First-principles data

free-standing Al₂O₃(001) (θ parent phase, C2/m, thickness of 6 cation layers), indexed on a 11.8 × 2.9 × 5.6 Å cell, bare by r2SCAN+rVV10 (remark: not checked against measurements) → energy of the crystal that it was cut from relative to the bulk α (corundum, R-3c) phase 76.9 meV per cation